Sn2Ir3Ti2 (space group R3m) was studied in DFT-PBEsol, where its density of states within about 0.2 eV of the Fermi energy equals 1.074 states/eV per atom.

The (100) surface of BaZn2AlGe (space group I4mm) (6.7 Å film) was studied in DFT-r2SCAN, where its density of states within about 0.2 eV of the Fermi energy equals 0.392 states/eV per atom.

Within vdW-DF, the Ir2ZrSi (001) surface (space group Cmcm) (10.3-Å-thick slab) is found to have a density of states within about 0.2 eV of the Fermi energy of 0.643 states/eV per atom.

Within DFT-r2SCAN, ordered Mg0.5Zn0.5La (space group Fm-3m) is found to have a density of states within about 0.2 eV of the Fermi energy of 0.969 states/eV per atom and an average vF of 3.517 10⁵ m/s.

Within DFT-PBEsol, a (010) film of TiNi5 (about 10 Å thick, with Cu for the outermost Ni) is found to have a density of states within about 0.2 eV of the Fermi energy of 0.836 states/eV per atom.

Within DFT-PBEsol, the SnTe (11-20) surface (space group P63/mmc) (10.8-Å-thick slab) is found to have a density of states within about 0.2 eV of the Fermi energy of 0.236 states/eV per atom.

the FeV11 (001) surface (space group Immm) (12.4-Å-thick slab) was studied in DFT-r2SCAN, where its density of states within about 0.2 eV of the Fermi energy equals 1.285 states/eV per atom.

Within DFT-r2SCAN, the Co4Ir3 (11-20) surface (space group R3m) (3.9-Å-thick slab) is found to have a density of states within about 0.2 eV of the Fermi energy of 1.014 states/eV per atom, a DOS spin polarization near EF of -41.29 % and a maximum site-projected spin moment of 2.162 μB.

Within DFT-r2SCAN, the V2Sc (110) surface (space group I4/mmm) (9.0-Å-thick slab) is found to have a density of states within about 0.2 eV of the Fermi energy of 1.057 states/eV per atom.

Within DFT-r2SCAN, the MoTaN (010) surface (space group Cm) (5.9-Å-thick slab) (remark: doubtful: the cells may differ in a second way, such as a distortion that only some of them made, so their differences needn't come from the stated change) is found to have a density of states within about 0.2 eV of the Fermi energy of 0.563 states/eV per atom.

Within HSE12s, the (11-20) surface of Ni3Fe (space group R-3m) (3.7 Å film) (remark: doubtful: the run may have ended in a false, metastable or unconverged electronic or spin state) is found to have a density of states within about 0.2 eV of the Fermi energy of 0.163 states/eV per atom, a DOS spin polarization near EF of 31.25 % and a maximum site-projected spin moment of 3.361 μB.

Within HSE12s, the Mo8NbTa2 (001) surface (space group C2/m) (13.7-Å-thick slab) is found to have a density of states within about 0.2 eV of the Fermi energy of 0.543 states/eV per atom.

the PdCoZr4 (101) surface (space group P4/mcc) (6.2-Å-thick slab) was studied in HSE12, where its density of states within about 0.2 eV of the Fermi energy equals 0.577 states/eV per atom.

A (111)-cut slab of GaTi3 (with a thickness of about 9 Å) was studied in optB86b-vdW+SOC, where its density of states within about 0.2 eV of the Fermi energy equals 1.528 states/eV per atom.

Within AM05, the CuCo3 (11-20) surface (space group R-3m) (7.4-Å-thick slab) is found to have a density of states within about 0.2 eV of the Fermi energy of 1.062 states/eV per atom, a DOS spin polarization near EF of -71.34 % and a maximum site-projected spin moment of 1.842 μB.

Rh2HfY2 (space group P4/mbm) was studied in v2-sregTM, where its density of states within about 0.2 eV of the Fermi energy equals 0.749 states/eV per atom.